DFT results

- YNi2B2 (C2/c): r2SCAN+rVV10 calculated density 6.35 g/cm³, E_compound − E_competing phases -32 meV/atom, cohesion energy 5.95 eV/atom, density of states at the Fermi level 0.44 per eV per atom
- Pb3TaSe2 (P-6m2), no spin: DFT-r2SCAN calculated density 9.93 g/cm³, cohesion energy 4.05 eV/atom, density of states at the Fermi level 0.46 per eV per atom
- YOs4B4 (P4_2/n), no spin: DFT-PBE calculated density 12.97 g/cm³, cohesion energy 7.36 eV/atom, density of states at the Fermi level 0.82 per eV per atom
- Sr2VSi2O8 (P4bm): r2SCAN+U calculated density 3.88 g/cm³, E_compound − E_competing phases 21 meV/atom
- Ba2NiMnO6 (Fm-3m): r2SCAN+U calculated density 6.35 g/cm³, E_compound − E_competing phases 181 meV/atom, density of states at the Fermi level 0.99 per eV per atom
- CsAgCl2 (P4/nmm): r2SCAN+rVV10 calculated density 4.25 g/cm³, E_compound − E_competing phases -7 meV/atom, cohesion energy 3.16 eV/atom
- Na2AgTaSe4 (P-42m): r2SCAN+rVV10 calculated density 3.52 g/cm³, E_compound − E_competing phases 73 meV/atom, cohesion energy 3.92 eV/atom
- Na4O(N3)2 (Cmce): DFT-r2SCAN calculated density 1.98 g/cm³, E_compound − E_competing phases 47 meV/atom, cohesion energy 3.68 eV/atom
- Ba2InO3Cl (P4/nmm): r2SCAN+rVV10 calculated density 5.90 g/cm³, E_compound − E_competing phases -31 meV/atom, cohesion energy 5.08 eV/atom
- ScNpF8 (P422): DFT-r2SCAN calculated density 6.15 g/cm³, E_compound − E_competing phases 87 meV/atom, cohesion energy 5.31 eV/atom
- zirconium tritelluride (P2_1/m): rev-vdW-DF2 calculated density 6.76 g/cm³, E_compound − E_competing phases -28 meV/atom, density of states at the Fermi level 0.31 per eV per atom [measured: density 6970 kg/m³]
- Co3Al3Si4 (Im-3m): DFT-r2SCAN calculated density 4.73 g/cm³, E_compound − E_competing phases 41 meV/atom, cohesion energy 4.71 eV/atom, density of states at the Fermi level 0.27 per eV per atom
- rhodium(VI) fluoride (R-3): DFT-r2SCAN calculated density 3.70 g/cm³, E_compound − E_competing phases -105 meV/atom, cohesion energy 2.96 eV/atom [measured: RhF6 (phase not stated): density 3.1 g/cm³]
- RbOH·H2O (Cmc21): DFT-PBE calculated density 2.70 g/cm³, E_compound − E_competing phases -56 meV/atom, cohesion energy 3.53 eV/atom
- TiCoGeH (P4/nmm): DFT-r2SCAN calculated density 7.00 g/cm³, E_compound − E_competing phases 90 meV/atom, cohesion energy 4.27 eV/atom, density of states at the Fermi level 0.49 per eV per atom
- Rb2NiH6 (Fm-3m): r2SCAN+rVV10 calculated density 2.80 g/cm³, E_compound − E_competing phases -75 meV/atom, cohesion energy 2.56 eV/atom
- Na2BaMg2Ge2 (R-3m): DFT-PBE calculated density 3.36 g/cm³, cohesion energy 2.32 eV/atom, density of states at the Fermi level 0.07 per eV per atom
- MgV2O4 (I4_1/amd): DFT-r2SCAN calculated density 4.31 g/cm³, E_compound − E_competing phases 6 meV/atom [measured: MgV2O4 (spinel, Fd-3m): density 4.246 g/cm³ (X-ray density)]
- Th3UO8 (Cmmm): DFT-r2SCAN calculated density 10.20 g/cm³, E_compound − E_competing phases 11 meV/atom, cohesion energy 7.89 eV/atom
- Ba4Co2Sc2O11 (Cm): r2SCAN+U calculated density 5.38 g/cm³, E_compound − E_competing phases -10 meV/atom
- PtICl (R-3m): r2SCAN+rVV10 calculated density 6.94 g/cm³, cohesion energy 3.31 eV/atom
- W3Ni3BP2 (P-6): DFT-r2SCAN calculated density 12.77 g/cm³, E_compound − E_competing phases 69 meV/atom, cohesion energy 5.99 eV/atom, density of states at the Fermi level 0.51 per eV per atom
- TlW2O6 (Ima2), no spin: DFT-r2SCAN calculated density 8.08 g/cm³, cohesion energy 5.96 eV/atom, density of states at the Fermi level 0.582 per eV per atom
- tantalum(IV) telluride (Cm): r2SCAN+rVV10 calculated density 8.81 g/cm³, E_compound − E_competing phases 24 meV/atom, density of states at the Fermi level 0.49 per eV per atom [measured: TaTe2 (monoclinic, C2/m): density 9.16 g/cm³]
- Sc2Pt2Al (Immm): DFT-r2SCAN calculated density 9.24 g/cm³, E_compound − E_competing phases 64 meV/atom, cohesion energy 5.80 eV/atom, density of states at the Fermi level 0.51 per eV per atom
- SrIrGa (Imma), no spin: DFT-r2SCAN calculated density 9.79 g/cm³, cohesion energy 4.36 eV/atom, density of states at the Fermi level 0.50 per eV per atom
- Ca2Fe2RuO8 (C2): DFT-r2SCAN calculated density 4.48 g/cm³, cohesion energy 5.28 eV/atom
- RuBe2 (P-62m): DFT-r2SCAN calculated density 6.26 g/cm³, E_compound − E_competing phases 449 meV/atom, cohesion energy 4.61 eV/atom, density of states at the Fermi level 0.46 per eV per atom
- V4GeBC2 (P-6m2): DFT-r2SCAN calculated density 6.10 g/cm³, cohesion energy 6.00 eV/atom, density of states at the Fermi level 0.426 per eV per atom
- CaFe2Se4 (Cccm): DFT-r2SCAN calculated density 4.57 g/cm³, cohesion energy 3.99 eV/atom
- Cs2Li3CrO4 (Ibam): DFT-r2SCAN calculated density 4.26 g/cm³, cohesion energy 3.84 eV/atom
- KV2F6 (P4/mmm): r2SCAN+U calculated density 3.29 g/cm³, E_compound − E_competing phases 6 meV/atom